Computed values

According to rev-vdW-DF2, the reaction WBr* + H* → W* + HBr* on W(110) has a TS W···Br distance (bond cleavage) of 3.50 Å, a Br-H separation at the saddle point for the nascent bond of 1.47 Å, a TS imaginary mode frequency with a frozen slab (absolute value) of 74 cm-1, a Bader charge on the adsorbate in the transition state (net) of -0.20 e and a ZPE difference between transition state and initial state of -0.02 eV.